Calculated properties

ZnMn2SiS5 [C2221] / r2SCAN+rVV10 / volume: 21.1 Å³ per atom
Sr₃VO₅ [I4/mcm] / HSE / volume: 14.1 Å³ per atom
CoNiCu3 [R3m] / r²SCAN / volume: 11.1 Å³ per atom
C₁₂H₈N₄S₂ [P2₁/c] / HSE06+D3 / volume: 10.8 Å³ per atom
LiVOF₃ [P1̄] / r2SCAN+U+rVV10 / volume: 12.5 Å³ per atom
PtCu₂P₂ [Pca2₁] / r2SCAN+rVV10 / volume: 13.9 Å³ per atom
Ca₂Hf₅O₁₂ [P1̄] / r²SCAN / volume: 12.5 Å³ per atom
Ru₂VO₅ [P2₁/c] / r2SCAN+U / volume: 10.2 Å³ per atom